First-principles data

At the r²SCAN level, an O atom (bonded to 3 Ga; 2.86 Å from the defect) at interstitial H (charge +1; as a hydroxyl; nearest metals Ga at 2.5 Å, Ga at 2.6 Å, Ga at 2.6 Å, Ga at 3.1 Å and Ga at 3.2 Å) in amorphous In-Ga-Zn oxide (In:Ga:Zn = 1:4:1) (remark: not checked against measurements; a learned potential made the glass; without the cell's charged background, about 0.2 eV higher per unit of positive charge; with the core hole its sign may differ) shows an initial-state O 1s binding-energy shift (relative to its element's mean in the defect-free film) of 0.15 eV and an initial-state O 1s binding-energy shift (relative to the same atom without the defect) of 0.16 eV. According to r²SCAN, an O atom (bonded to 3 In and 1 Ga; 2.68 Å from the defect) at interstitial H (charge -1; as H on metal; nearest metals Ga at 1.5 Å, In at 2.2 Å, Ga at 2.7 Å, Ga at 3.1 Å and Ga at 3.2 Å) in amorphous In-Ga-O with In:Ga = 1:5 (remark: not checked against measurements; a learned potential made the glass; usually not the lowest form at this charge; without the cell's charged background, about 0.2 eV higher per unit of positive charge; with the core hole its sign may differ) has an initial-state O 1s binding-energy shift (relative to its element's mean in the defect-free film) of 0.11 eV and an initial-state O 1s binding-energy shift (relative to the same atom without the defect) of 0.00 eV. At the r²SCAN level, an O atom (bonded to 2 Ga and 1 Zn; 3.08 Å from the defect) at an O vacancy (charge 0; the missing O was bonded to 3 Ga; nearest metals Ga at 1.4 Å, Ga at 1.9 Å, Ga at 2.7 Å, Zn at 3.2 Å and Ga at 3.5 Å) in amorphous Ga-Zn-O with Ga:Zn = 2:1 (remark: not checked against measurements; a learned potential made the glass; with the core hole its sign may differ) shows an initial-state O 1s binding-energy shift (relative to its element's mean in the defect-free film) of -0.40 eV and an initial-state O 1s binding-energy shift (relative to the same atom without the defect) of -0.50 eV.